rVV10 run on Sn2SSe3 (space group P3m1, trigonal), neutral Sn_S (site 1 of 2), 36-atom supercell, referenced to the pure elements finished: formation energy = 0.72 eV